Simulation summary

Calculations on Hf3N (R-3c) with r²SCAN yield a root-mean-square band velocity at EF of 3.00 10⁵ m/s, a plasma energy along the a direction of 2.57 eV, a Drude plasma frequency for E ∥ b of 2.57 eV and a plasma frequency along the c axis of 3.66 eV. Calculations on AuCu3-type YPt₃ with Meep, on r²SCAN yield a wire-grid polarisation extinction ratio for 365 nm light of 29.7 dB and a wire-grid transmission for the passed polarisation at 365 nm of 68 %. With HSE, we obtain for Ag₂MgMnO₄ (P2/c, no. 13) a computed smallest direct gap of 2.61 eV. Calculations on Ca₂CdAs₂ (Cmc2₁, no. 36) (gap: own) with r²SCAN, with independent particles yield a maximum principal long-wavelength index of refraction of 3.18 and a single-oscillator energy E0 of 3.4 eV.